First-principles data

crystal, space group, case, method, remark, result
Ba3IrO6, C2/m, under biaxial strain of -2.4% in the (010) plane, hybrid DFT (HSE06), -, "average in-plane normal stress (+ tensile, − compressive) -4.244 GPa"
CrAu3, Pm-3m, under biaxial strain of +1% in the (001) plane, DFT-LDA, -, "average in-plane normal stress (+ tensile, − compressive) 0.968 GPa"
Zr2N2O, C2/m, under biaxial strain of +3% in the (100) plane, DFT (r2SCAN), -, "average in-plane normal stress (+ tensile, − compressive) 7.558 GPa"
Sr2CuPd3P4, P-4m2, under biaxial strain of -1.5% in the (001) plane, DFT (PBEsol), -, "average in-plane normal stress (+ tensile, − compressive) -2.245 GPa"
LaRhPdSbAs, P4/nmm, under biaxial strain of -4.5% in the (001) plane, DFT (r2SCAN), -, "average in-plane normal stress (+ tensile, − compressive) -7.599 GPa"
Ni2GeSi, P4/nmm, -1.5% biaxial strain in the (001) plane, DFT (r2SCAN), -, "average in-plane normal stress (+ tensile, − compressive) -4.341 GPa"
terbium monotelluride (TbTe), Fm-3m, under biaxial strain of +1% in the (110) plane, DFT (PBEsol), -, "average in-plane normal stress (+ tensile, − compressive) 0.807 GPa"
SnSi3O8, C2, under biaxial strain of +4.5% in the (001) plane, rigid-ion Morse (force field), -, "average in-plane normal stress (+ tensile, − compressive) 0.983 GPa"
NbVRu3Si2, R3m, under biaxial strain of +3% in the (0001) plane, DFT (r2SCAN), -, "average in-plane normal stress (+ tensile, − compressive) 11.82 GPa; DOS near E_F (about ±0.2 eV) 0.040 states/eV per atom"
Au5Sn, R32, under biaxial strain of -3% in the (0001) plane, DFT (PBEsol), -, "average in-plane normal stress (+ tensile, − compressive) -7.250 GPa"
Lu4CuIn3, P4/mmm, under biaxial strain of +1.6% in the (001) plane, DFT (PBEsol), -, "average in-plane normal stress (+ tensile, − compressive) 1.154 GPa"
scandium dioxide (ScO2), C2/m, under biaxial strain of -2.4% in the (001) plane, DFT (r2SCAN), -, "average in-plane normal stress (+ tensile, − compressive) -8.523 GPa"
YFe2Ge2, I4/mmm, under biaxial strain of +2.25% in the (001) plane, DFT (PBEsol), doubtful, "average in-plane normal stress (+ tensile, − compressive) 3.085 GPa; spin polarization near the Fermi level -38.26 %"
CoPt2Cu3, Pmmm, under biaxial strain of +1.5% in the (001) plane, DFT-LDA, -, "average in-plane normal stress (+ tensile, − compressive) 5.295 GPa"
CoSn4, P4/nbm, under biaxial strain of +1% in the (001) plane, DFT (PBEsol), -, "average in-plane normal stress (+ tensile, − compressive) 1.776 GPa"
TiTaIrNi5, Pmm2, "(010) plane strained biaxially by -1.5%, remaining dimensions unchanged", DFT (r2SCAN), -, "average in-plane normal stress (+ tensile, − compressive) -8.965 GPa"
Bi3SbS2Te4, R3m, "-3.6% biaxial strain in the (0001) plane, other dimensions held", rev-vdW-DF2, -, "average in-plane normal stress (+ tensile, − compressive) -4.191 GPa"
UPt4B, P6/mmm, under biaxial strain of +0.5% in the (11-20) plane, DFT (r2SCAN), doubtful, "average in-plane normal stress (+ tensile, − compressive) 1.278 GPa"
Ba3SrCu4O8, Cm, under biaxial strain of +1% in the (010) plane, optPBE-vdW, -, "average in-plane normal stress (+ tensile, − compressive) 1.561 GPa"
orthorhombic tungsten(VI) oxide, Pbcn, under biaxial strain of -3% in the (001) plane, r2SCAN+rVV10+SOC, -, "average in-plane normal stress (+ tensile, − compressive) -3.776 GPa"
Y4FeRuCo2, Pm, under biaxial strain of -0.75% in the (010) plane, hybrid DFT (HSE06), -, "average in-plane normal stress (+ tensile, − compressive) -0.536 GPa"
Hf2Zr3N4, P-3m1, under biaxial strain of +1.5% in the (0001) plane, DFT (r2SCAN), -, "average in-plane normal stress (+ tensile, − compressive) 6.362 GPa"
γ-Au9In4, -, under biaxial strain of +3% in the (001) plane, DFT (r2SCAN), doubtful, "average in-plane normal stress (+ tensile, − compressive) 2.356 GPa"
In3AlGaPAs4, C2, under biaxial strain of -4.5% in the (100) plane, hybrid DFT (HSE06), doubtful: the result may have an error that comes from the set-up or the analysis, "average in-plane normal stress (+ tensile, − compressive) -4.896 GPa"